Task: estimate the HSE06-D3//r²SCAN+rVV10 result for SiH3 on hydroxylated α-Al2O3(0001) with 15.3 bridging OH per nm² (coverage 0.73 per nm², intact) (remark: not checked against measurements).
Answer: adsorption energy, defined as E(adsorbate/surface) − E(surface) − E(free adsorbate) -0.39 eV